InGaZnO₄ (IGZO) [P2/m], complex of a Zn vacancy and antisite Ga on the Zn sublattice (VZn–GaZn), Ga and Zn ordered in rows, charge -1, atom: O with 3 In at 2.09 to 2.10 Å, 2.0 Å from the defect by r²SCAN -> O Bader charge q (ground state) -1.22 e, change in O Bader charge relative to the perfect crystal 0.06 e
quartz (silicon dioxide) [P3₂21], complex of an O vacancy and S on the O site (VO–SO), charge 0, atom: O with 2 Si at 1.61 to 1.62 Å, 3.2 Å from the defect by r²SCAN -> O Bader charge q (ground state) -1.61 e, change in O Bader charge relative to the perfect crystal 0.01 e
hydroxylated m-HfO₂(1̄11) with terminal and bridging OH coverages of 2.3 and 2.3 nm⁻², surface O atom (bonded to 3 Hf, and to Hf of the adsorbate; 2.1 Å below the adsorbate-free surface's top heavy atom) beside the adsorbed product of the step O-H* + (O)2Hf(NMe2)2* → (O)3Hf(NMe2)* + HNMe2 (earlier: Hf(NMe2)4 binds at O-H and loses NMe2 as HNMe2, then the grafted group loses NMe2 as HNMe2 to another O-H), surface concentration Γ = 0.76 nm⁻² by r2SCAN on r2SCAN+rVV10 geometries (remark: the product may have lower forms) -> ground-state QTAIM charge of O -1.33 e, final-state Bader charge of O, including the core-hole charge -0.81 e
alpha-aluminium oxide [R3̄c], complex of a H interstitial and Zr on the Al site (Hᵢ–Zr_Al), charge 0, atom: O with 3 Al at 1.85 to 1.95 Å and 1 Zr at 2.02 Å, 2.0 Å from the defect by r²SCAN -> O Bader charge q (ground state) -1.56 e, change in O Bader charge relative to the perfect crystal 0.11 e
monoclinic ZrO2 [P21/c], F on O's site next to interstitial F, charge 0, on the O site with 3 Zr at 2.05 to 2.16 Å by r²SCAN -> QTAIM charge of a single O atom 3.1 Å away from the defect centre -1.35 e, q_Bader(O) for one atom 3.3 Å from the defect center (lower of 2 distinct values at this distance) -1.34 e, net Bader charge of one oxygen atom located 3.3 Å from the center of the defect, for the higher-valued of 2 kinds of site there -1.28 e, QTAIM charge of a single Zr atom 3.3 Å away from the defect centre 2.68 e, QTAIM charge of a single O atom 3.5 Å away from the defect centre -1.34 e, QTAIM charge of a single O atom 3.7 Å away from the defect centre -1.30 e
HfZrO4 [Pc], vacancy of Hf next to interstitial H, polar orthorhombic phase, Hf and Zr in alternate (001) planes, charge -1, atom: O with 1 O at 1.48 Å, 1 Hf at 2.13 Å and 2 Zr at 2.26 to 2.76 Å, 2.1 Å from the defect by r²SCAN -> O Bader charge q (ground state) -0.77 e, change in O Bader charge relative to the perfect crystal 0.55 e
Si(100)-(2×1) with the dangling bond of every dimer atom saturated by one H, O atom (in C10H14IrO4; bonded to C and Ir; one of 4 alike) of the adsorbed product of the step Si-H* + Ir(acac)3 → Si-Ir(acac)2* + Hacac, surface concentration Γ = 0.85 nm⁻² by r2SCAN on r2SCAN+rVV10 geometries (remark: the product may have lower forms; less sure, as electrons probably drifted into a level that the hole pulls down) -> final-state Bader charge of O, including the core-hole charge -0.69 e, ΔN_Bader of the adsorbate (core-hole state minus ground state, overestimates charge transfer) 0.20
TiN(001)/a-HfO₂/TiN(001) stack with 5.2 extra O atoms per nm², O atom (bonded to 1 Mg at 1.91 Å and 2 Hf at 2.00 to 2.04 Å; bonded to the added Mg; 4.2 Å into the amorphous HfO2 from the electrode's outer plane) at Mg on Hf's site (3.1 Å into the amorphous HfO2 from the electrode's outer plane) in a stack by r²SCAN (remark: one small model of the interface; the stack has a lower, rebuilt form) -> ground-state QTAIM charge of O -1.38 e, occupancy gain of the atom carrying the core hole (states within about ±1 eV of EF) 0.00
4H-SiC(0001) surface with one OH bonded to each topmost Si atom, surface O atom (bonded to H and Si, and to Hf of the adsorbate; donating an H bond to O; level with the adsorbate-free surface's top heavy atom; one of 2 alike) beside the adsorbed product of the step O-H* + Hf(NMe2)4 → O-Hf(NMe2)3* + HNMe2, surface concentration Γ = 1.02 nm⁻² by r2SCAN on r2SCAN+rVV10 geometries (remark: an idealized termination; the product may have lower forms) -> ground-state QTAIM charge of O -1.50 e, final-state Bader charge of O, including the core-hole charge -0.94 e, full span of initial-state O 1s XPS shifts within the set of like atoms (highest − lowest) 0.17 eV